Calculations on TiVO4 in C2/m with HSE06 yield a calculated minimum direct energy gap of 2.78 eV.

Calculations on C6H6IN in P32 with HSE06 yield a calculated minimum direct energy gap of 4.25 eV, a calculated band gap with SOC of 4.01 eV and a calculated spin-orbit-corrected direct band-gap energy of 4.22 eV.